Task: estimate the HSEsol+SOC result for trigonal Zr3C2N [P-3m1].
Answer: atomic volume 12.4 Å3/atom

Task: estimate the r2SCAN+rVV10 result for SnPbSi2CGe3 [Cm] (remark: doubtful: it includes the strain energy of another functional's geometry).
Answer: formation enthalpy 0.35 eV atom⁻¹